Relaxed structures from a DFT study of these cases:
- an O vacancy with added H near the interface of amorphous SiO2 on amorphous InGaZnO4
- an O vacancy near the interface of amorphous SiO2 on amorphous InGaZnO4

They can include metastable forms and reference structures, such as a clean host or a free molecule. Learned potentials proposed many of the starting structures, and made any amorphous part.

A periodic cell (Ga20HIn20O149Si35Zn20, charge +3), relaxed in r2SCAN:
245
Lattice="11 0 0 0 11 0 0 0 26.3236" pbc="T T T"
Si 9.42 10.062 0.125
O 6.852 1.807 0.314
O 7.745 9.809 0.317
O 1.535 7.51 0.354
O 4.759 3.587 0.505
O 9.831 0.513 0.575
Ga 6.356 0.09 0.699
Zn 8.91 2.134 0.663
Zn 0.489 5.814 0.656
O 2.105 10.391 0.731
O 2.203 2.553 0.79
In 5.326 5.721 0.791
O 9.222 6.072 1.134
O 6.377 7.511 1.083
O 10.108 8.917 1.148
Ga 1.046 8.97 1.587
H 8.948 5.315 1.701
In 8.275 7.896 1.711
Zn 3.432 3.556 1.965
In 1.843 0.999 2.204
O 8.922 3.331 2.2
O 0.652 5.028 2.397
O 6.189 10.851 2.474
O 4.262 5.29 2.571
Ga 10.559 3.63 2.968
O 1.932 8.122 3.021
O 0.689 10.361 3.013
Zn 5.02 9.403 3.126
O 5.9 2.782 3.155
O 3.485 10.643 3.181
O 0.383 2.059 3.297
O 3.119 2.338 3.467
Zn 7.775 2.482 3.531
Zn 3.396 6.883 3.518
O 8.207 8.603 3.626
Ga 5.537 4.487 3.766
O 7.037 5.514 3.881
In 4.931 1.099 3.956
Zn 7.446 10.345 4.029
O 4.989 7.835 4.134
Ga 2.116 9.733 4.11
O 8.56 0.858 4.333
Zn 0.687 5.701 4.296
In 10.677 0.621 4.654
O 10.22 4.395 4.666
Zn 6.651 7.233 4.889
O 2.417 6.063 4.978
O 5.781 10.453 5.014
In 9.659 8.292 5.094
O 1.809 0.497 5.341
Ga 2.602 2.156 5.282
O 4.779 4.518 5.431
In 8.27 4.881 5.533
O 7.277 3.019 5.567
O 2.75 8.941 5.644
O 10.861 9.768 5.681
O 8.365 6.934 5.831
O 4.351 1.843 5.917
O 0.117 6.926 5.945
Zn 4.8 9.085 6.068
O 1.884 3.554 6.263
Ga 3.225 4.95 6.341
O 10.237 1.743 6.413
Ga 1.901 7.467 6.429
In 8.119 1.283 6.523
Zn 10.877 3.572 6.489
Ga 5.632 3.374 6.706
O 8.305 10.203 6.874
O 6.124 7.865 6.965
In 2.005 10.415 7.237
O 9.46 4.753 7.319
O 3.066 6.399 7.435
O 6.196 1.655 7.631
O 6.655 4.814 7.55
Ga 10.105 6.526 7.573
Zn 10.159 9.721 7.623
Ga 4.501 0.891 7.711
O 4.18 10.082 7.666
Ga 7.517 8.779 7.788
O 4.037 3.855 7.889
O 1.444 8.512 7.997
O 2.712 1.272 8.051
O 9.244 8.05 8.156
Zn 5.643 6.561 8.396
Zn 10.419 1.584 8.534
O 8.543 2.185 8.496
Ga 2.406 3.009 8.471
O 0.348 10.906 8.504
O 0.553 3.219 8.744
Ga 7.95 3.997 8.655
O 0.449 6.035 8.741
In 2.287 7.004 9.374
Ga 6.716 1.469 9.501
O 4.339 7.654 9.507
O 6.922 9.305 9.459
O 4.943 0.736 9.721
Ga 10.778 4.621 9.718
In 4.779 9.613 9.833
O 6.597 3.312 9.902
Zn 4.81 4.098 9.88
O 8.947 4.942 9.91
Zn 0.899 9.738 10.13
O 3.103 3.022 10.241
O 6.285 6.147 10.366
O 3.491 5.552 10.546
O 2.818 10.142 10.778
O 7.623 0.734 10.888
O 10.264 10.47 10.859
O 1.345 8.024 11.024
In 8.34 9.688 10.972
In 3.121 1.145 11.075
Ga 7.922 5.886 11.208
O 0.536 5.004 11.342
Ga 4.772 6.743 11.313
O 9.755 2.59 11.407
Zn 2.362 4.292 11.533
O 8.934 7.365 11.628
Ga 10.557 0.984 11.915
In 7.728 2.658 11.89
O 1.261 1.68 12
O 4.799 8.554 12
O 5.668 2.53 12.318
In 0.139 6.955 12.352
Zn 10.543 3.904 12.644
O 7.579 4.678 12.554
In 2.716 8.968 12.76
O 7.591 9.527 12.889
O 4.572 5.771 13.045
O 3.584 1.139 13.12
O 2.196 6.913 13.347
O 9.9 0.102 13.448
Si 5.105 1.575 13.543
O 2.461 4.22 13.455
Ga 5.764 9.232 13.539
O 10.209 5.569 13.643
Zn 8.507 7.912 13.563
O 5.928 0.175 13.654
O 10.399 8.439 13.67
O 1.355 10.206 13.707
Zn 7.893 0.218 13.933
In 5.954 4.277 13.911
Si 3.124 5.676 13.883
In 1.9 2.117 14.042
O 8.208 2.152 14.034
O 10.84 2.73 14.136
Si 10.835 9.927 14.143
O 6.61 7.74 14.349
O 4.075 9.231 14.496
O 5.119 2.585 14.775
Si 9.461 2.61 14.999
Si 9.755 5.527 15.203
O 8.643 6.718 15.404
O 9.099 4.093 15.547
O 3.445 5.698 15.462
O 6.374 5.324 15.555
Si 6.985 6.773 15.614
O 10.411 10.063 15.713
O 2.089 2.109 16.013
O 0.041 5.778 16.129
Si 4.043 9.726 16.07
O 9.737 1.596 16.22
O 5.403 10.582 16.24
O 7.916 10.809 16.357
O 2.752 10.599 16.456
Si 9.525 0.048 16.638
O 4.413 3.771 17.028
Si 3.604 5.145 16.991
O 6.617 7.489 17.005
O 4.171 8.502 17.102
Si 6.534 0.199 17.191
Si 2.474 1.061 17.15
O 6.329 1.794 17.33
O 2.102 4.966 17.588
Si 0.6 5.558 17.62
Si 4.997 2.558 17.892
O 4.455 6.142 17.95
Si 5.235 7.544 17.857
O 3.809 1.459 18.003
O 1.267 0.948 18.224
O 9.895 10.804 18.177
O 0.627 7.023 18.313
O 10.604 4.587 18.462
O 6.534 10.54 18.671
Si 10.907 0.742 19.044
O 10.062 2.107 19.287
O 5.455 3.144 19.346
O 5.738 8.101 19.305
O 2.672 8.14 19.622
Si 10.377 3.616 19.73
Si 1.236 7.394 19.747
Si 5.931 9.626 19.855
O 3.196 3.991 20.333
O 4.427 10.023 20.335
O 0.252 0.05 20.456
O 0.245 8.399 20.542
O 0.711 3.513 20.624
Si 4.779 3.897 20.583
O 1.452 6.037 20.6
O 9.209 4.207 20.727
O 5.278 5.43 20.816
Si 3.398 8.898 20.861
Si 1.859 4.542 21.02
O 6.832 9.761 21.195
Si 0.666 9.763 21.318
O 2.245 9.678 21.688
O 4.106 7.738 21.781
O 5.073 3.083 21.956
Si 5.048 6.454 22.037
Si 8.912 4.016 22.293
O 6.526 6.979 22.423
O 7.66 3.044 22.536
O 2.035 4.554 22.628
O 6.143 0.852 22.744
O 10.907 9.848 22.731
Si 6.824 10.387 22.699
Si 6.199 2.443 22.899
O 8.966 8.066 22.888
O 10.248 3.533 23.075
O 8.565 5.435 23.121
O 8.388 10.628 23.102
Si 7.885 6.941 23.234
O 4.426 5.597 23.312
Si 9.51 9.519 23.403
Si 2.967 5.064 23.813
O 6.129 9.423 23.784
O 5.856 2.85 24.444
O 2.275 6.385 24.496
Si 10.615 3.478 24.647
O 0.799 2.425 24.909
O 3.012 3.797 24.862
O 7.588 6.995 24.859
O 2.884 9.108 24.982
O 9.798 9.495 24.999
O 3.039 0.978 25.183
O 10.855 4.994 25.316
O 9.189 3.153 25.383
Si 2.321 2.443 25.476
In 8.675 5.265 25.491
Si 2.707 7.56 25.509
In 6.003 8.43 25.505
Si 3.209 10.479 25.829
Si 6.074 3.121 26.005
O 4.237 7.167 25.998
O 6.91 4.528 26.271
O 4.811 10.289 26.293

A periodic cell (Ga20HIn20O149Si35Zn20, charge +3), relaxed in r2SCAN:
245
Lattice="11 0 0 0 11 0 0 0 26.3236" pbc="T T T"
O 6.935 4.532 0.081
O 7.666 9.845 0.213
Si 9.351 9.954 0.164
O 4.761 10.245 0.154
O 6.792 1.846 0.36
O 1.654 7.478 0.452
Zn 8.891 2.03 0.567
O 4.71 3.686 0.588
Zn 0.511 5.846 0.623
Ga 6.344 0.118 0.671
O 9.749 0.387 0.714
O 2.165 2.461 0.729
O 2.064 10.338 0.744
In 5.427 5.73 1.006
O 9.599 6.018 1.229
O 10.095 8.838 1.172
O 6.583 7.489 1.346
Ga 0.987 8.937 1.565
Zn 2.94 3.818 1.911
O 8.99 3.191 2.137
In 1.856 0.978 2.185
In 8.494 7.429 2.181
O 1.028 4.803 2.277
O 6.179 10.829 2.465
O 4.099 5.304 2.618
Zn 4.961 9.339 2.693
Ga 10.625 3.63 2.783
H 9.47 9.767 2.839
O 0.633 10.386 3.029
O 1.764 8.089 3.088
O 5.892 2.663 3.191
O 3.454 10.586 3.157
O 0.458 2.1 3.322
O 3.141 2.393 3.41
Zn 7.762 2.464 3.387
O 8.826 9.268 3.381
Zn 3.335 6.938 3.488
Ga 5.276 4.287 3.73
O 6.729 5.404 3.756
In 4.872 1.02 3.947
O 4.893 7.998 4.022
Zn 7.398 10.448 4.006
Zn 0.799 5.72 4.131
Ga 2.055 9.736 4.104
O 8.545 0.964 4.369
O 10.287 4.49 4.45
O 8.424 7.011 4.449
In 10.666 0.698 4.648
Zn 6.366 7.052 4.803
O 2.428 6.117 4.994
In 8.327 4.952 5.135
O 5.89 10.578 5.137
Ga 2.553 2.2 5.186
In 9.7 8.354 5.248
O 1.804 0.52 5.319
O 4.701 4.55 5.449
O 7.253 3.203 5.598
O 2.709 8.974 5.646
O 10.831 9.9 5.779
O 4.281 1.86 5.88
O 0.136 6.924 5.923
Zn 4.776 9.166 5.916
O 1.814 3.576 6.189
Zn 10.825 3.671 6.339
O 10.221 1.847 6.394
Ga 3.141 4.944 6.359
Ga 1.892 7.494 6.432
In 8.07 1.447 6.472
Ga 5.613 3.48 6.71
O 6.191 7.829 6.725
O 9.344 4.908 7.053
O 8.22 10.431 7.062
In 1.953 10.449 7.221
O 2.963 6.38 7.466
Ga 10.188 6.5 7.54
O 9.133 8.037 7.463
Ga 4.478 0.92 7.615
O 6.141 1.774 7.605
O 6.521 4.937 7.642
Zn 10.036 9.933 7.643
O 4.212 10.096 7.598
Ga 7.398 8.896 7.662
O 3.963 3.868 7.889
O 1.436 8.549 8.028
O 2.7 1.262 8.088
O 8.519 2.313 8.447
Zn 5.646 6.591 8.392
Zn 10.394 1.686 8.479
Ga 2.38 2.999 8.499
O 0.316 10.983 8.529
Ga 7.871 4.079 8.616
O 0.538 3.295 8.725
O 0.369 6.109 8.837
In 2.291 7.038 9.394
O 4.366 7.662 9.439
O 6.924 9.156 9.414
Ga 6.679 1.525 9.454
O 4.949 0.729 9.683
Ga 10.754 4.626 9.768
O 8.929 5.004 9.824
In 4.759 9.625 9.775
O 6.572 3.349 9.907
Zn 4.785 4.137 9.856
Zn 0.907 9.747 10.122
O 3.097 3.038 10.26
O 6.283 6.163 10.416
O 3.48 5.593 10.564
O 7.631 0.731 10.781
O 2.824 10.14 10.754
In 8.306 9.696 10.948
O 10.251 10.426 10.865
In 3.137 1.144 11.06
O 1.356 8.033 11.052
Ga 7.924 5.881 11.216
O 9.761 2.586 11.391
O 0.528 4.995 11.374
Ga 4.782 6.738 11.357
Zn 2.369 4.308 11.554
O 8.952 7.353 11.617
Ga 10.558 0.964 11.899
In 7.731 2.625 11.871
O 1.264 1.647 11.99
O 4.784 8.547 12
O 5.688 2.486 12.306
In 0.155 6.95 12.383
O 7.617 4.645 12.544
Zn 10.522 3.896 12.673
In 2.719 8.965 12.779
O 7.577 9.525 12.861
O 3.594 1.123 13.109
O 4.584 5.748 13.066
O 9.893 0.092 13.439
O 2.212 6.899 13.365
Si 5.113 1.558 13.545
O 2.464 4.208 13.47
Ga 5.761 9.22 13.549
Zn 8.511 7.915 13.552
O 5.932 0.157 13.685
O 10.211 5.567 13.662
O 10.396 8.435 13.681
O 1.351 10.203 13.714
In 5.991 4.262 13.921
Si 3.135 5.657 13.911
Zn 7.894 0.199 13.964
In 1.899 2.091 14.036
O 8.208 2.135 14.028
O 10.836 2.704 14.138
Si 10.829 9.925 14.151
O 6.644 7.746 14.356
O 4.087 9.213 14.515
O 5.127 2.583 14.763
Si 9.456 2.591 15.005
Si 9.761 5.513 15.227
O 8.659 6.712 15.433
O 9.087 4.078 15.537
O 3.457 5.682 15.486
O 6.386 5.331 15.554
Si 7.003 6.776 15.633
O 10.395 10.063 15.715
O 2.107 2.09 16.003
O 0.053 5.725 16.147
Si 4.053 9.706 16.096
O 9.723 1.583 16.229
O 5.412 10.56 16.281
O 7.912 10.792 16.412
O 2.758 10.582 16.454
Si 9.523 0.036 16.669
O 4.431 3.756 17.046
Si 3.622 5.131 17.02
O 6.62 7.494 17.017
Si 2.479 1.044 17.148
O 4.17 8.481 17.127
Si 6.528 0.181 17.251
O 6.325 1.779 17.371
O 2.121 4.954 17.615
Si 0.609 5.522 17.648
Si 4.992 2.545 17.931
Si 5.247 7.537 17.889
O 3.804 1.444 18.012
O 4.482 6.125 17.972
O 1.267 0.933 18.208
O 9.914 10.781 18.199
O 0.608 6.995 18.32
O 10.626 4.54 18.486
O 6.509 10.538 18.739
Si 10.934 0.716 19.066
O 10.089 2.074 19.316
O 5.751 8.094 19.333
O 5.418 3.121 19.392
O 2.647 8.078 19.655
Si 10.399 3.582 19.769
Si 1.189 7.372 19.766
Si 5.898 9.615 19.921
O 3.219 4.09 20.431
O 4.373 9.972 20.358
O 0.317 0.031 20.468
O 0.2 8.398 20.53
O 1.354 6.024 20.637
O 0.745 3.485 20.653
Si 4.798 3.887 20.654
O 9.21 4.155 20.738
O 5.401 5.384 20.886
Si 3.377 8.821 20.902
Si 1.838 4.562 21.089
Si 0.652 9.729 21.345
O 6.746 9.759 21.293
O 2.219 9.573 21.748
O 4.124 7.663 21.79
O 5.05 3.021 22.002
Si 5.093 6.407 22.098
Si 8.895 3.969 22.307
O 7.638 2.995 22.539
O 6.525 6.97 22.575
O 1.981 4.617 22.7
O 10.862 9.837 22.736
Si 6.77 10.353 22.818
O 6.114 0.831 22.91
Si 6.184 2.432 22.979
O 8.967 8.009 22.957
O 10.236 3.449 23.054
O 8.579 5.375 23.115
O 8.349 10.569 23.174
O 4.442 5.515 23.325
Si 7.924 6.848 23.323
Si 9.49 9.473 23.446
Si 3.007 4.979 23.867
O 6.08 9.403 23.922
O 5.861 2.929 24.505
Si 10.619 3.436 24.619
O 2.435 6.258 24.711
O 3.049 3.633 24.803
O 0.777 2.333 24.854
O 7.675 6.897 24.96
O 2.945 9.023 25.031
O 9.814 9.457 25.036
O 3.03 0.867 25.164
O 10.923 4.922 25.291
Si 2.296 2.328 25.42
O 9.199 3.135 25.388
Si 2.854 7.502 25.637
In 6.237 8.37 25.646
In 8.78 5.237 25.79
Si 3.209 10.402 25.868
Si 6.016 3.19 26.081
O 4.392 7.214 26.19

A periodic cell (Ga20HIn20O149Si35Zn20, charge +1), relaxed in r2SCAN:
245
Lattice="11 0 0 0 11 0 0 0 26.3236" pbc="T T T"
Si 9.307 10.057 0.113
O 7.634 9.909 0.203
O 6.785 1.89 0.341
O 1.524 7.599 0.385
O 9.765 0.519 0.48
O 4.68 3.698 0.544
Zn 8.867 2.145 0.607
Zn 0.439 5.858 0.649
Ga 6.312 0.169 0.699
O 2.096 10.461 0.707
O 2.181 2.552 0.763
In 5.333 5.759 0.841
O 9.531 6.123 1.042
O 6.531 7.456 1.133
O 10.032 9.01 1.193
Ga 0.955 9.109 1.482
In 8.453 7.574 1.938
Zn 2.95 3.903 2.042
In 1.919 1.044 2.206
O 9.034 3.221 2.199
O 1.008 4.798 2.276
O 6.207 10.944 2.485
O 4.272 5.352 2.632
Ga 10.66 3.613 2.906
O 2.152 8.199 2.938
O 0.752 10.344 2.993
O 5.982 2.856 3.182
Zn 5.111 9.487 3.172
O 3.521 10.714 3.205
H 1.383 7.702 3.314
O 0.454 2.032 3.364
O 3.137 2.439 3.449
Zn 7.832 2.51 3.496
Zn 3.606 6.881 3.709
O 8.045 8.56 3.705
Ga 5.57 4.535 3.78
In 4.976 1.202 3.948
O 7.037 5.631 3.929
Zn 7.5 10.342 4.046
Zn 0.604 5.848 4.174
Ga 2.162 9.878 4.171
O 5.057 7.968 4.266
O 8.532 0.901 4.36
O 10.299 4.405 4.603
In 10.055 7.95 4.565
In 10.628 0.59 4.653
O 2.38 6.068 4.926
Zn 6.848 7.388 4.963
O 5.821 10.569 5.035
Ga 2.562 2.178 5.221
O 1.782 0.493 5.355
O 4.765 4.558 5.439
In 8.368 4.957 5.463
O 10.666 9.694 5.546
O 7.288 3.15 5.61
O 2.69 8.957 5.665
O 4.289 1.859 5.905
O 8.633 6.976 5.887
Zn 4.86 9.14 6.048
O 0.223 6.902 6.189
O 1.875 3.54 6.279
Ga 3.17 4.964 6.295
O 10.224 1.797 6.383
In 8.085 1.378 6.504
Zn 10.873 3.631 6.463
Ga 1.902 7.504 6.545
Ga 5.637 3.48 6.737
O 6.196 7.898 6.95
O 8.194 10.398 7.098
In 2.011 10.45 7.271
O 9.433 4.764 7.352
O 3.062 6.376 7.447
Zn 10.059 9.742 7.404
O 6.163 1.764 7.62
Ga 9.991 6.634 7.559
O 4.211 10.117 7.628
Ga 4.504 0.937 7.669
O 6.602 4.893 7.654
Ga 7.518 8.849 7.832
O 4.018 3.87 7.896
O 2.718 1.266 8.124
O 1.593 8.581 8.16
O 9.21 8.155 8.304
Zn 5.671 6.586 8.397
O 0.27 10.887 8.401
Zn 10.41 1.597 8.459
O 8.528 2.214 8.502
Ga 2.397 3.023 8.456
Ga 7.961 4.033 8.643
O 0.551 3.246 8.742
O 0.356 6.151 8.831
In 2.292 6.944 9.419
Ga 6.746 1.475 9.471
O 4.353 7.625 9.506
O 6.854 9.241 9.519
O 4.974 0.734 9.7
Ga 10.773 4.662 9.7
In 4.747 9.609 9.788
O 6.606 3.311 9.925
Zn 4.817 4.093 9.85
O 8.941 4.893 9.971
Zn 0.884 9.629 9.98
O 3.106 3.021 10.241
O 6.306 6.153 10.425
O 3.505 5.536 10.581
O 2.815 10.127 10.741
O 10.309 10.389 10.845
O 7.652 0.718 10.867
In 8.368 9.648 10.892
In 3.129 1.126 11.023
O 1.377 8.005 11.08
Ga 7.933 5.866 11.243
O 0.549 4.967 11.348
Ga 4.786 6.734 11.329
O 9.774 2.534 11.422
Zn 2.372 4.261 11.547
O 8.972 7.325 11.658
In 7.745 2.669 11.844
Ga 10.582 0.92 11.866
O 1.274 1.637 11.993
O 4.766 8.527 12.023
O 5.702 2.511 12.343
In 0.139 6.915 12.356
Zn 10.575 3.847 12.637
O 7.594 4.657 12.593
In 2.691 8.945 12.732
O 7.575 9.491 12.811
O 3.602 1.114 13.085
O 4.575 5.747 13.076
O 9.918 0.064 13.422
O 2.19 6.88 13.381
Si 5.113 1.546 13.543
O 2.471 4.183 13.472
Ga 5.756 9.213 13.525
O 10.223 5.515 13.647
Zn 8.514 7.92 13.552
O 5.936 0.144 13.662
O 10.41 8.405 13.696
O 1.366 10.184 13.747
Zn 7.911 0.208 13.75
In 5.955 4.239 13.913
Si 3.123 5.646 13.901
In 1.907 2.058 14.024
O 8.216 2.115 14.014
O 10.854 2.694 14.157
Si 10.838 9.899 14.151
O 6.644 7.768 14.384
O 4.074 9.222 14.501
O 5.105 2.548 14.784
Si 9.459 2.565 14.989
Si 9.752 5.476 15.197
O 8.65 6.673 15.411
O 9.081 4.048 15.54
O 6.354 5.323 15.546
O 3.429 5.673 15.486
Si 6.997 6.756 15.622
O 10.382 10.043 15.714
O 2.098 2.056 16
O 0.035 5.712 16.134
Si 4.048 9.703 16.072
O 9.713 1.563 16.226
O 5.386 10.586 16.266
O 2.745 10.55 16.485
O 7.901 10.765 16.45
Si 9.505 0.017 16.656
O 4.399 3.753 17.049
Si 3.597 5.132 17.013
O 6.639 7.447 17.034
O 4.194 8.47 17.095
Si 6.516 0.188 17.228
Si 2.474 1.024 17.151
O 6.322 1.789 17.36
O 2.096 4.963 17.622
Si 0.582 5.528 17.632
Si 4.981 2.54 17.915
Si 5.249 7.522 17.87
O 3.803 1.432 18.009
O 4.459 6.124 17.969
O 1.275 0.934 18.234
O 9.922 10.77 18.187
O 0.575 7.011 18.294
O 10.595 4.558 18.483
O 6.472 10.551 18.718
Si 10.918 0.717 19.054
O 10.071 2.079 19.289
O 5.728 8.096 19.319
O 5.406 3.117 19.379
O 2.614 8.126 19.611
Si 1.173 7.389 19.731
Si 10.359 3.588 19.753
Si 5.879 9.621 19.892
O 4.359 9.99 20.341
O 3.162 4.011 20.382
O 0.266 0.038 20.47
O 0.184 8.395 20.523
Si 4.745 3.871 20.626
O 1.379 6.03 20.575
O 0.69 3.506 20.656
O 9.159 4.145 20.718
O 5.285 5.389 20.845
Si 3.347 8.851 20.869
Si 1.816 4.561 21.053
O 6.754 9.772 21.239
Si 0.62 9.735 21.338
O 2.194 9.606 21.717
O 4.071 7.685 21.754
O 5.014 3.032 21.983
Si 5.04 6.427 22.057
Si 8.864 3.98 22.297
O 6.505 6.972 22.427
O 7.598 3.017 22.537
O 1.977 4.653 22.655
O 10.846 9.829 22.737
O 6.094 0.835 22.841
Si 6.762 10.364 22.764
O 8.93 8.032 22.867
Si 6.145 2.434 22.959
O 10.207 3.469 23.041
O 8.547 5.407 23.067
O 8.337 10.591 23.131
Si 7.87 6.887 23.241
O 4.406 5.581 23.323
Si 9.455 9.473 23.423
O 6.069 9.379 23.823
Si 2.94 5.092 23.851
O 5.791 2.893 24.478
Si 10.601 3.486 24.615
O 2.327 6.418 24.584
O 2.977 3.792 24.839
O 0.771 2.401 24.867
O 7.585 6.949 24.852
O 2.875 9.146 24.984
O 9.733 9.418 25.015
O 3.029 1.002 25.136
O 10.921 4.977 25.235
O 9.174 3.197 25.367
Si 2.283 2.445 25.456
Si 2.741 7.619 25.577
In 6.146 8.448 25.608
In 8.724 5.3 25.665
Si 3.216 10.521 25.81
Si 5.989 3.203 26.048
O 4.262 7.271 26.106
O 6.889 4.563 26.288
O 4.784 10.348 26.32

A periodic cell (Ga20HIn20O149Si35Zn20, charge +1), relaxed in r2SCAN:
245
Lattice="11 0 0 0 11 0 0 0 26.3236" pbc="T T T"
Si 9.258 10.024 0.086
O 7.607 9.835 0.191
O 6.816 1.838 0.322
O 1.54 7.579 0.311
O 9.659 0.493 0.468
O 4.679 3.576 0.491
Zn 8.858 2.166 0.633
Ga 6.319 0.128 0.696
In 5.153 5.649 0.693
Zn 0.358 5.915 0.658
O 2.171 10.49 0.719
O 2.163 2.599 0.819
O 9.442 6.199 1.032
O 6.367 7.302 1.123
O 10.138 9.103 1.25
Ga 1.298 9.005 1.556
H 10.105 9.629 2.071
In 1.922 1.051 2.237
O 8.989 3.273 2.21
Zn 2.798 3.948 2.166
O 0.936 4.846 2.278
In 8.043 6.971 2.289
O 6.165 10.917 2.478
O 4.21 5.336 2.587
Ga 10.618 3.635 2.938
O 2.341 8.286 2.912
O 0.742 10.32 2.97
O 5.966 2.869 3.171
Zn 5.029 9.481 3.203
O 0.384 2.021 3.306
O 3.502 10.794 3.253
O 3.085 2.489 3.505
Zn 7.815 2.514 3.517
Zn 3.534 6.926 3.63
Ga 5.535 4.561 3.714
O 7.997 8.538 3.673
O 7.072 5.648 3.785
In 4.967 1.222 3.955
Zn 0.619 5.985 4.044
Zn 7.465 10.33 4.003
Ga 2.164 9.783 4.126
O 5.047 7.943 4.303
O 8.509 0.888 4.356
In 10.009 7.958 4.537
O 10.304 4.464 4.605
In 10.633 0.612 4.672
O 2.358 6.08 4.911
O 5.806 10.571 5.035
Zn 6.808 7.47 5.075
Ga 2.563 2.17 5.275
O 1.753 0.508 5.365
O 4.811 4.628 5.412
In 8.377 4.976 5.476
O 10.579 9.71 5.52
O 7.297 3.186 5.578
O 2.674 8.984 5.698
O 4.31 1.896 5.914
O 8.563 6.983 5.874
Zn 4.825 9.158 6.06
O 0.181 6.968 6.195
O 1.896 3.563 6.315
Ga 3.184 5.004 6.255
O 10.211 1.853 6.363
Zn 10.891 3.685 6.443
In 8.083 1.397 6.496
Ga 1.879 7.515 6.537
Ga 5.637 3.51 6.725
O 6.179 7.944 7.006
O 8.182 10.445 7.174
In 2.017 10.469 7.272
O 9.449 4.797 7.359
O 3.043 6.392 7.435
Zn 10.052 9.756 7.397
O 6.178 1.797 7.609
O 6.626 4.915 7.638
Ga 10.007 6.654 7.593
O 4.213 10.143 7.643
Ga 4.521 0.961 7.685
O 4.046 3.905 7.882
Ga 7.512 8.886 7.88
O 2.728 1.297 8.107
O 1.588 8.601 8.177
O 9.204 8.171 8.306
Zn 10.42 1.626 8.436
Ga 2.406 3.06 8.426
Zn 5.692 6.595 8.424
O 0.265 10.911 8.379
O 8.537 2.24 8.497
Ga 7.971 4.055 8.647
O 0.559 3.262 8.746
O 0.366 6.165 8.849
In 2.304 6.959 9.416
Ga 6.772 1.497 9.461
O 4.359 7.639 9.512
O 6.855 9.239 9.571
O 4.994 0.757 9.691
Ga 10.782 4.668 9.71
Zn 4.825 4.102 9.845
In 4.75 9.626 9.796
O 6.617 3.331 9.925
O 8.95 4.913 9.975
Zn 0.888 9.631 9.964
O 3.112 3.039 10.22
O 6.314 6.164 10.43
O 3.513 5.546 10.581
O 2.822 10.147 10.733
O 10.325 10.401 10.84
O 7.666 0.736 10.864
In 8.382 9.671 10.919
In 3.126 1.147 11.009
O 1.391 8.018 11.088
Ga 7.941 5.877 11.252
Ga 4.79 6.745 11.332
O 9.783 2.551 11.428
O 0.559 4.975 11.357
Zn 2.381 4.266 11.543
O 8.98 7.334 11.669
Ga 10.591 0.934 11.86
In 7.755 2.679 11.851
O 1.28 1.66 11.994
O 4.77 8.537 12.026
O 5.711 2.516 12.343
In 0.15 6.921 12.359
Zn 10.597 3.85 12.649
O 7.597 4.666 12.598
In 2.695 8.954 12.728
O 7.587 9.503 12.835
O 3.605 1.118 13.072
O 4.578 5.752 13.077
O 9.923 0.074 13.414
O 2.195 6.884 13.387
Si 5.114 1.55 13.538
O 2.477 4.183 13.472
Ga 5.76 9.216 13.531
Zn 8.525 7.925 13.563
O 5.936 0.149 13.67
O 10.235 5.521 13.654
O 10.424 8.416 13.694
O 1.376 10.204 13.74
Zn 7.913 0.216 13.781
In 5.952 4.242 13.91
Si 3.126 5.647 13.901
In 1.917 2.053 14.033
O 8.222 2.122 14.024
Si 10.848 9.913 14.142
O 10.863 2.696 14.17
O 6.643 7.762 14.381
O 4.074 9.216 14.501
O 5.092 2.553 14.778
Si 9.466 2.57 14.999
Si 9.759 5.481 15.201
O 8.654 6.678 15.409
O 9.091 4.053 15.549
O 6.363 5.316 15.546
O 3.435 5.667 15.487
Si 6.999 6.753 15.619
O 10.399 10.054 15.706
O 2.077 2.028 16.015
O 0.037 5.721 16.144
Si 4.048 9.682 16.076
O 9.711 1.565 16.237
O 5.395 10.551 16.273
O 7.911 10.752 16.433
O 2.75 10.531 16.495
Si 9.513 0.014 16.652
O 4.4 3.737 17.041
Si 3.601 5.117 17.01
O 6.639 7.44 17.032
O 4.187 8.443 17.091
Si 6.527 0.165 17.223
Si 2.473 1.001 17.166
O 6.326 1.765 17.337
O 2.1 4.945 17.619
Si 0.587 5.512 17.638
Si 4.991 2.522 17.898
Si 5.249 7.505 17.868
O 3.809 1.418 18.007
O 4.465 6.103 17.971
O 9.923 10.747 18.18
O 1.289 0.893 18.268
O 0.582 6.983 18.323
O 10.6 4.528 18.475
O 6.497 10.534 18.718
Si 10.917 0.678 19.067
O 10.073 2.044 19.294
O 5.729 8.082 19.316
O 5.443 3.101 19.353
O 2.624 8.134 19.611
Si 10.364 3.557 19.744
Si 1.207 7.354 19.75
Si 5.903 9.603 19.892
O 3.177 3.9 20.363
O 4.388 9.988 20.351
O 0.226 10.977 20.485
O 0.697 3.471 20.64
Si 4.765 3.829 20.606
O 1.469 5.985 20.564
O 0.212 8.328 20.577
O 9.177 4.12 20.721
O 5.238 5.37 20.819
Si 3.36 8.857 20.869
Si 1.849 4.496 21.031
O 6.792 9.734 21.235
Si 0.624 9.693 21.364
O 2.207 9.615 21.717
O 4.075 7.684 21.751
O 5.079 2.998 21.956
Si 5.032 6.413 22.032
Si 8.887 3.94 22.299
O 6.514 6.938 22.364
O 7.66 2.926 22.525
O 2.009 4.565 22.634
O 6.119 0.778 22.834
O 10.862 9.769 22.776
Si 6.779 10.301 22.771
Si 6.192 2.377 22.935
O 8.948 7.962 22.874
O 10.239 3.478 23.06
O 8.513 5.353 23.065
Si 7.85 6.839 23.218
O 8.35 10.514 23.183
O 4.405 5.576 23.309
Si 9.47 9.391 23.451
Si 2.92 5.124 23.817
O 6.071 9.309 23.809
O 5.832 2.848 24.446
O 2.264 6.503 24.408
Si 10.614 3.515 24.639
O 7.534 6.905 24.82
O 0.799 2.453 24.908
O 2.948 3.908 24.91
O 2.85 9.207 24.947
O 9.742 9.301 25.057
O 3.063 1.076 25.176
O 10.894 5.024 25.247
O 9.192 3.205 25.388
Si 2.307 2.518 25.516
Si 2.709 7.649 25.451
In 6.136 8.389 25.614
In 8.688 5.302 25.663
Si 3.244 10.564 25.791
Si 6.017 3.139 26.02
O 4.218 7.236 25.955
O 6.872 4.522 26.283
O 4.811 10.332 26.265
